Computed values

r²SCAN+rVV10 predicts that InMe3 on the adsorbate-free Pd(111) surface (coverage 0.95 per nm², reacted: split into InCH3 (on Pd) and 2 × CH3 (on Pd), 2 In-C bonds opened) has a shortest bond from adsorbate In to surface Pd of 2.58 Å and a shortest bond from adsorbate C to surface Pd of 2.03 Å.